RPBE//rev-vdW-DF2 run on the reaction SiCl3I* → SiCl3* + I* on Si-terminated C54-TiSi2(111) finished: ETS relative to the gas-phase reactant = 0.70 eV
r2SCAN-D4//ωB97X-D3(BJ) run on gas-phase dissociation InMe2(acac) → InMe2 + acac, acac: acetylacetonato (remark: not checked against measurements) finished: energy required to break the bond at T = 0 K = 4.01 eV
RPBE run on Ru monomer on Co(0001) with a quarter of the first-layer atoms replaced by In (remark: the same calculation in r2SCAN+rVV10 missed its lab check on metal adatoms; the added element's arrangement is assumed; one such structure, met by chance) finished: adsorption energy vs. the gas-phase atom in the incorporated or restructured geometry = -5.369 eV
RPBE//rev-vdW-DF2 run on dissociation of adsorbed CHNH into adsorbed CH and NH on the Si-terminated TaSi2(10-12) surface finished: transition-state energy relative to the adsorbed reactant = 0.56 eV
r2SCAN+rVV10 run on Ir_4 cluster on 1L-WS2, most stable of the structures adsorbed flat finished: smallest Ir-Ir separation within the cluster = 2.44 Å, shortest distance to a surface S atom = 2.15 Å, Bader charge transfer from the cluster to the support (positive when the cluster loses electrons) = 0.21 e, Σm_Hirshfeld over the cluster atoms (spin only) = 3.6 Bohr magnetons, metal–support adhesion energy of the whole cluster, with the free cluster held in its adsorbed shape (positive if bound) = 4.13 eV
ωB97X-D3(BJ) run on gas-phase reaction Al(CH3CH(CH3)O)(CH3)2 + B(OH)(OSiH3)2 → Al(OB(OSiH3)2)(CH3)2 + CH3CH(CH3)OH, second reactant: a molecular model of boron's hydroxyl; surface modeled: silica finished: length of the newly formed H–O bond in the second product = 0.96 Å, MBO(H–O) for the new bond in the second product = 0.98
ωB97M-V/SMD//B3LYP-D4 run on second transition state in the aqueous oxidation of the Si-Si bond of Si(SiH3)(PH2)(OH)-SiH3 (a cluster model of silicon with phosphorus) by HO2⁻, 3 further explicit waters, etchant at 1 mol/L, multistep oxidation; at this point: Si-O forms, Si-Si breaks, O-O breaks and H transfer finished: Si–Si(leaving group) Wiberg bond index = 0.66, net atomic charge of the silicon centre from intrinsic atomic orbitals = 0.90 e, intrinsic atomic orbital (IAO) charge of the departing silicon = 0.26 e
ωB97M-V//ωB97X-D3(BJ) run on gas-phase dissociative electron attachment e⁻ + Mo(iPr)Cl5 → MoCl5⁻ + iPr (remark: not checked against measurements) finished: thermochemical threshold at 0 K = -3.94 eV
r2SCAN+rVV10//rev-vdW-DF2 run on the reaction RhCp(CO)2* → Rh(cyclo[CCHCHCHCH])(CO)2* + H* on Si-terminated MnP-type RhSi(011) (axes b < a < c) (remark: the same calculation in rev-vdW-DF2 missed its lab check) finished: transition-state energy relative to the adsorbed reactant = 1.50 eV, ETS relative to the gas-phase reactant = -0.72 eV
PBEsol (partly with r2SCAN force constants) + T-matrix and Boltzmann transport run on boron nitride (BN) (F-43m, #216), Zn(i), defect charge +2, concentration 1e20 cm⁻³, carrier-phonon scattering not included (remark: the same calculation in r2SCAN missed its lab check on dopants that give free carriers; the defect's scattering is probably a little low; from a small supercell, whose images affect the defect strongly) finished: κ_lat(200 K) = 405 W/(m·K), κ_lat(400 K) = 233 W/(m·K), κ_lat(600 K) = 202 W/(m·K)
r2SCAN run on amorphous phase of In-Ga-Zn-O with 2:1:3 cation stoichiometry, O atom (bonded to 2 In and 2 Zn at 2.02 to 2.22 Å), quenched, defect-free, sample ID 1 (remark: such values missed their lab check; a learned potential made the glass) finished: electric quadrupole coupling constant C_Q of the O-17 nucleus = 3.04 MHz, EFG asymmetry parameter η = 0.65
r2SCAN with half a core hole run on amorphous InGaZnO4 (cooled at 3 K/ps), O atom (neighbours Zn at 1.97 Å (which has 4 O), In at 2.23 Å (6 O), In at 2.26 Å (6 O), In at 2.27 Å (6 O)), defect-free, quenched sample 4, 1 eV broadening, energy scale calibrated to ZnO's measured peak (remark: such values missed their lab check; a learned potential made the glass) finished: O K-edge absorption onset at a cross section of 0.25 Mb = 531.48 eV, center of gravity of the O K-edge absorption from 528 to 548 eV = 538.28 eV, photon energy of the 1st of 3 absorption maxima at the oxygen K edge = 533.1 eV, absorption peak position E_peak at the O K edge (peak 2 of 3) = 537.0 eV, oxygen K-edge NEXAFS peak position (3rd peak out of 3) = 539.2 eV